Compound	Space group	Case	Method	Remark	⁶⁹Ga isotropic hyperfine coupling [MHz]	⁶⁹Ga anisotropic hyperfine parameter b (A∥ = a + 2b) [MHz]
beta-Ga2O3	-	Os(Ga), charge +1, spin 1, on the Ga site with 6 O at a mean 2.00 Å, about Cs symmetry, nucleus: Ga with 6 O at 1.92 to 2.09 Å, 3.11 Å from the atom with the most spin, mean of 2 alike	HSE06	the isotropic part lacks core polarization	-13.5	0.44
wurtzite GaN	P6_3mc, hexagonal	Mn(Ga)-V(Ga) complex, charge -3, spin 2, about Cs symmetry, nucleus: Ga with 4 N at 1.87 to 1.97 Å, 3.14 Å from the atom with the most spin, mean of 2 alike	DD-PBE0 on HSE06 geometries	may be spin-contaminated; the isotropic part lacks core polarization	40.2	1.77
zinc-blende GaP	F-43m	Hg on Ga's site, charge 0, spin 1/2, about Cs symmetry, nucleus: Ga with 4 P at 2.33 to 2.37 Å, 2.33 Å from the atom with the most spin	r2SCAN on HSE06 geometries	probably depends on the cell's size; sensitive to the k-mesh; the isotropic part lacks core polarization; in a test radical the isotropic part was over 25% off the all-electron value	-25.1	-1.09